First-principles data

Crystal	Space group	Case	experiment	Method	Remark	Result
MgAgBi	-	slab model of the (110) surface, ~12 Å thick, outermost Ag replaced by Au	-	BEEF-vdW	-	work function Φ 4.26 eV
tritin tetraoxide (Sn<sub>3</sub>O<sub>4</sub>)	Pbam	-	-	GGA-PBEsol	-	threshold energy for strong absorption (10 per micrometer) 2.351 eV; optical reflectance for 589 nm light 25.08 %; index of refraction at 589 nm 2.976; optical constant k at λ = 589 nm 0.282; index of refraction at 193 nm 1.990; optical constant k at λ = 193 nm 1.545
orthorhombic nickel monogermanide	-	(100) surface plane, 10.6 Å thick layer	-	r²SCAN	-	DOS near E<sub>F</sub> (about ±0.2 eV) 0.416 states/eV per atom
B11 TiAu	P4/nmm	(100) surface plane, 8.3 Å thick layer	-	HISS	doubtful: it includes the strain energy of another functional's geometry	specific surface energy 2.12 J m⁻²
SrCaIr<sub>2</sub>Si<sub>2</sub>	P4mm	neutral Ca on the Sr site, 24-atom supercell, referenced to the pure elements	-	DFT-LDA	doubtful: it includes the strain energy of another functional's geometry	E<sub>f</sub> 0.11 eV
Zr5Ti3N4	Pmm2	neutral Ti-on-Zr antisite (site 3 of 4), 36-atom cell	-	r²SCAN	-	mean radial shift ⟨Δr⟩ of the defect's first neighbours (negative if inward) -0.081 Å; maximum host-atom displacement 0.105 Å
orthorhombic silver gallium disulfide	-	(010) surface plane, 4.0 Å thick layer	-	r²SCAN	-	specific surface energy 0.38 J m⁻²
Ca<sub>4</sub>SbTe<sub>2</sub>Br	Cccm	-	-	r²SCAN	-	hole effective mass (harmonic mean over directions) 0.373 m_e; median ħω of optical transitions 4.795 eV
TaPO5	P4/nmm	neutral P vacancy, 28-atom cell	-	GGA-PBEsol	doubtful: differences from other cells or methods may come from unequal k-meshes, smearings or other settings	largest atomic spin magnetic moment 1.006 Bohr magnetons
antiperovskite Ti<sub>3</sub>InN	-	Ge at the In position, doped with 25% germanium	-	GGA-PBEsol	-	length of lattice vector a 4.128 Å; relative variation of the volume per atom -1.525 %
HP-bismuth sesquioxide	-	Cd at the Bi position (5-fold site), doped with 6.25% cadmium	undoped Bi2O3 (cubic): band gap = 2.9 eV (300 K, approximate)	HSE	-	calculated largest gap near E<sub>F</sub> 2.400 eV; calculated E<sub>gap</sub> (HOMO-LUMO) 0.000 eV
Hf<sub>2</sub>TiInN	P4/mmm	neutral interstitial O, 30 atoms/cell	-	TM	-	calculated E<sub>gap</sub> (HOMO-LUMO) 0.000 eV
Sr2ZnO2I2	C2/m	Se substituting for I, 1 in 12	-	GGA-PBEsol	-	total spin moment m<sub>s</sub> of the cell 1 Bohr magnetons; largest atomic spin magnetic moment 0.419 Bohr magnetons
Co<sub>4</sub>Pd<sub>3</sub>Ni<sub>3</sub>	P3m1	-	-	r²SCAN	-	DOS near E<sub>F</sub> (about ±0.4 eV) 0.989 states/eV per atom; spin polarisation in the vicinity of the Fermi level -70.08 %; polycrystalline shear modulus in the Voigt-Reuss-Hill approximation 77.68 GPa; isotropic Young's modulus in the Voigt–Reuss–Hill (VRH) scheme 206.1 GPa; second-order elastic constant C<sub>11</sub> 334.1 GPa; second-order elastic constant C<sub>12</sub> 156.6 GPa
L12 Pd<sub>3</sub>Sn	-	Au at the Sn position, doped with 12.5% gold	-	r²SCAN	-	length of lattice vector a 3.997 Å; average bond length at the dopant site (12 nearest neighbors) 2.845 Å; relative variation of the volume per atom -0.272 %
Mg<sub>3</sub>MnN<sub>3</sub>	P-3	neutral N monovacancy, 42 atoms/cell	-	r²SCAN	-	calculated E<sub>gap</sub> (HOMO-LUMO) 0.044 eV
RhPt<sub>2</sub>Zn<sub>3</sub>	P4/mmm	-	-	HSE	-	calculated E<sub>g</sub> 0.00 eV
Ti<sub>3</sub>Pd<sub>3</sub>Ge<sub>2</sub>Si	P-62m	-	-	PET-OMat-S (machine-learned potential)	-	V/N 15.5 Å^3/atom
KAgSe	P4/nmm	(100) surface, 13.3 Å film	-	GGA-PBEsol	-	VBM depth below vacuum 3.53 eV
LuCuSi	P6<sub>3</sub>/mmc	Y at the Lu position, 1 out of 8	-	r²SCAN+SOC	-	DOS near E<sub>F</sub> (about ±0.4 eV) 0.343 states/eV per atom
HfNi<sub>8</sub>	I4/mmm	-	-	rev-vdW-DF2	doubtful: it includes the strain energy of another functional's geometry	formation energy per atom -0.20 eV/atom
Sr<sub>2</sub>Ni<sub>2</sub>As<sub>2</sub>N	C2/m	(010) surface plane, 9.9 Å thick layer	-	HSEsol	-	calculated E<sub>g</sub> 0.00 eV
AgCu<sub>4</sub>Sn	F-43m	Pb at the Sn position, 1 out of 4	-	DFT-LDA	doubtful: it includes the strain energy of another functional's geometry	substitution energy E<sub>sub</sub> 0.69 eV
Ti3ZnN	P63/mmc	neutral Ti vacancy, 30-atom cell, from the pure elements	-	HSE	doubtful: it includes the strain energy of another functional's geometry	E<sub>f</sub> 3.45 eV